elementary step CH₃N* + * → CH₃* + N* on Mo(110) by optB88-vdW//rev-vdW-DF2 (remark: not checked against measurements) -> ΔE_rxn (species adsorbed separately) -0.44 eV
clean (0001) surface of ruthenium, reaction Hf(NMe2)4 → Hf(NMe2)4* (between the inhibitors; Hf(NMe2)4 = tetrakis(dimethylamido)hafnium) at a full inhibitor layer of 1,2,4-triazole (bound by triazole → C2H3N3*; 3.8 per nm²), less one molecule per cell,, supercell area of 1.57 nm² by rev-vdW-DF2//r2SCAN+rVV10 (remark: not checked against measurements; the inhibitors move aside, over an unknown barrier) -> E(adsorbed products) − E(separated reactants) -1.35 eV